Computed values

Compound; System; Method; Remark; Result
bare (110) face of NiAl; "surface Ni atom (bonded to 6 Al and 3 Ni, and to S of the adsorbate; 0.1 Å below the adsorbate-free surface's top heavy atom; one of 2 alike) beside reacted COS (split into CO (on Ni) and S (on Al and Ni)), θ = 1.08 nm⁻²"; r²SCAN ΔSCF on r²SCAN+rVV10 geometries; "its lab check passed, but had no case like this; other products may be lower"; "core-level Ni 2p3/2 binding energy (from the Fermi level, calibrated to one measured line) 852.58 eV; core-level Ni 2p3/2 binding-energy shift (relative to the substrate's own line) -0.29 eV; initial-state part of the Ni 2p3/2 shift (relative to the substrate's own line) -0.31 eV; final-state (screening) part of the Ni 2p3/2 shift (relative to the substrate's own line) 0.02 eV"
bare NiSi(010), in the setting Pnma, whose b is the shortest axis; "surface Ni atom (bonded to 4 Si, and to Cl and Hf of the adsorbate; 0.3 Å above the adsorbate-free surface's top heavy atom) beside intact adsorbed HfCl4, coverage 0.89 per nm²"; RPBE ΔSCF on r²SCAN+rVV10 geometries; "its lab check passed, but had no case like this; the thin slab distorts; the surface is metastable, as it has a lower form; its calibration, in a metal, may not carry over"; core-level Ni 2p3/2 binding energy (from the Fermi level, calibrated to one measured line) 852.96 eV